At the DFT-r2SCAN level, a TiAl2 contact on zinc telluride (110) shows an interface energy of 1.19 J/m^2.
According to DFT-r2SCAN, a ZrNi2Si2 contact on AlGaSb2(001) has an interface energy of 0.82 J/m^2.
At the DFT-r2SCAN level, a trimolybdenum silicide contact on silicon(110), with Be segregated at the interface shows an interface energy of 1.19 J/m^2.
According to DFT-r2SCAN, a ditungsten boride contact on zinc oxide (0001) has an interface energy of 1.54 J/m^2.
According to DFT-r2SCAN, a VCoSi contact on gallium nitride (10-10) has an interface energy of 2.31 J/m^2.
According to DFT-r2SCAN, a TaNi2Ga contact on diamond(110) has an interface energy of 3.63 J/m^2.
According to DFT-r2SCAN, YAs on β-Ga2O3(001) has an interface energy of -1.31 J/m^2.
According to DFT-r2SCAN, a Zr5Si3 contact on silicon(100), with O segregated at the interface has an interface energy of 0.12 J/m^2.
According to DFT-r2SCAN, a TaPd2 contact on germanium(100) has an interface energy of 0.45 J/m^2.
According to DFT-r2SCAN, an YZn contact on germanium(110) has an interface energy of -0.97 J/m^2.
According to DFT-r2SCAN, a nitinol contact on N-terminated diamond(100) has an interface energy of 1.03 J/m^2.
At the DFT-r2SCAN level, a HfMo2 contact on germanium(110) shows an interface energy of 0.32 J/m^2.
At the DFT-r2SCAN level, a TaRu contact on aluminum antimonide (001) shows an interface energy of -0.28 J/m^2.
According to DFT-r2SCAN, a ZrRu contact on 4H-SiC(0001) has an interface energy of 1.89 J/m^2.
According to DFT-r2SCAN, a HfGe contact on Cd2SeTe(110) has an interface energy of 0.64 J/m^2.
According to DFT-r2SCAN, a europium contact on 4H-SiC(000-1) has an interface energy of 0.92 J/m^2.